{"formula": "TiNbMo6", "sg": "Amm2", "xc": "r2SCAN", "density of states within about 0.4 eV of the Fermi energy [states/eV per atom]": 0.616}
{"formula": "TiZr2GeO8", "sg": "Cmm2", "case": "neutral Ge on the Zr site (site 1 of 2), 24-atom simulation cell, with respect to the elemental phases", "xc": "r2SCAN", "formation energy E_f [eV]": 6.25}